DFT results

IrCoSi2 in P21, +1.2% [001] uniaxial strain by DFT-PBEsol -> ΔE vs. the undeformed cell 0.909 meV per atom, uniaxial tensile stress (negative in compression) 2.007 GPa